Calculated properties

With DFT-PBEsol, we obtain for the band of the rock of NH2 bonded to Hf and Si (2 modes per cell) at the reacting site after the step N-H* + Hf(NEtMe)4 → N-Hf(NEtMe)3* + HNEtMe on (101) surface of α-cristobalite SiO2 with 4.9 NH2 groups per nm² (1.6 nm² cell) (remark: such values missed their lab check in r2SCAN+rVV10; one of several forms of this termination; the product may have lower forms; less sure, as it couples to atoms that were held) a harmonic wavenumber (intensity-weighted mean) of 522 cm-1. With r2SCAN+rVV10, we obtain for the band of the antisymmetric deformation of CH3 bonded to N (4 modes per cell) at the reacting site after the step N-H* + SiMe3(NMe2) → N-SiMe2(NMe2)* + CH4 on β-Si3N4(0001) with 6.0 NH2 and 6.0 NH per nm² (1.5 nm² cell) (remark: such values missed their lab check in r2SCAN+rVV10; the product may have lower forms) a harmonic wavenumber (intensity-weighted mean) of 1486 cm-1 and a harmonic wavenumber with D in place of H of 1069 cm-1. Calculations on the band of the bend of SiH bonded to Ge and two Si (2 modes per cell) at the reacting site after the step SiH2Cl2(g) → SiHCl2* + H* (at the two atoms of one dimer (bare Si and bare Ge)) on clean 2×1-reconstructed Si(001) surface (2.4 nm² cell) with rev-vdW-DF2 (remark: the product may have lower forms) yield a harmonic wavenumber (intensity-weighted mean) of 591 cm-1. Calculations on the band of the bend of OH bonded to Ge (4 modes per cell) at the reacting site before the step O-H* + SiMe3(NMe2) → O-SiMe3* + HNMe2 on Ge(100)-2×1 saturated with one OH and one H per dimer (OH groups aligned on one side of the row) (1.3 nm² cell) with r2SCAN+rVV10 yield a harmonic wavenumber (intensity-weighted mean) of 948 cm-1 and a harmonic wavenumber with D in place of H of 702 cm-1. Calculations on gaseous NiOBr (name: bromooxonickel) with ωB97X-D3(BJ) yield a harmonic wavenumber (mode 1 of 4 in ascending order) of 97 cm-1, a harmonic wavenumber (mode 2 of 4 in ascending order) of 104 cm-1, a harmonic wavenumber (mode 3 of 4 in ascending order) of 295 cm-1 and a harmonic wavenumber (mode 4 of 4 in ascending order) of 434 cm-1. Calculations on gaseous GaCl(OH)⁻ (singlet, anion of: chloro(hydroxo)gallium) with ωB97X-D3(BJ) yield a harmonic wavenumber (mode 1 of 6 in ascending order) of 174 cm-1, a harmonic wavenumber (mode 2 of 6 in ascending order) of 219 cm-1, a harmonic wavenumber (mode 3 of 6 in ascending order) of 449 cm-1, a harmonic wavenumber (mode 4 of 6 in ascending order) of 546 cm-1, a harmonic wavenumber (mode 5 of 6 in ascending order) of 772 cm-1 and a harmonic wavenumber (mode 6 of 6 in ascending order) of 3862 cm-1. With HSE06 at r2SCAN's lattice, we obtain for C on O's site next to Zr on Al's site in α-Al2O3 [R-3c] (charge -1, C1 symmetry, local vibrational mode: the highest of 2) (remark: its lab check passed, but had no case like this) a harmonic wavenumber of 1049 cm-1. Calculations on gaseous Ru(NH2)⁻ (triplet, anion of: amidoruthenium) with ωB97X-D3(BJ) (remark: a ground state's spin is unsure) yield a harmonic wavenumber (mode 1 of 6 in ascending order) of 377 cm-1, a harmonic wavenumber (mode 2 of 6 in ascending order) of 519 cm-1, a harmonic wavenumber (mode 3 of 6 in ascending order) of 669 cm-1, a harmonic wavenumber (mode 4 of 6 in ascending order) of 1543 cm-1, a harmonic wavenumber (mode 5 of 6 in ascending order) of 3473 cm-1 and a harmonic wavenumber (mode 6 of 6 in ascending order) of 3560 cm-1. Calculations on the band of the Mo-O stretch of O bonded to Al and Mo (mixed with the Al-O stretch of O bonded to Al and Mo; one mode per cell) at the reacting site after the step MoO2Cl2 → MoO2Cl* + Cl* on bare AlN(10-10) (0.9 nm² cell) with r2SCAN+rVV10 (remark: the product may have lower forms) yield a harmonic wavenumber of 801 cm-1. Calculations on the band of the bend of OH bonded to two Hf (the 2nd highest in wavenumber of 5 such; one mode per cell) at the reacting site after the step O-H* + HfBr4 → O-HfBr3* + HBr on (-111) facet of monoclinic HfO2 hydroxylated to 2.3 terminal and 2.3 bridging OH sites per nm² (1.3 nm² cell) with r2SCAN+rVV10 (remark: such values missed their lab check in r2SCAN+rVV10; the product may have lower forms) yield a harmonic wavenumber of 927 cm-1 and a harmonic wavenumber with D in place of H of 669 cm-1. With ωB97X-D3(BJ), we obtain for gaseous CHClBr⁺ (singlet, cation of: bromochloromethyl radical) a harmonic wavenumber (mode 1 of 6 in ascending order) of 292 cm-1, a harmonic wavenumber (mode 2 of 6 in ascending order) of 770 cm-1, a harmonic wavenumber (mode 3 of 6 in ascending order) of 888 cm-1, a harmonic wavenumber (mode 4 of 6 in ascending order) of 1049 cm-1, a harmonic wavenumber (mode 5 of 6 in ascending order) of 1319 cm-1 and a harmonic wavenumber (mode 6 of 6 in ascending order) of 3184 cm-1. With rev-vdW-DF2, we obtain for the band of the O-H stretch of hydrogen-bonded OH2 bonded to Ga (the 2nd highest in wavenumber of 5 such; one mode per cell) on GaN(0001) slab with its topmost Ga atoms present as 75% Ga–OH and 25% Ga–H2O (1.0 nm² cell) (remark: the slab has an unscreened polarization field) a harmonic wavenumber of 2835 cm-1.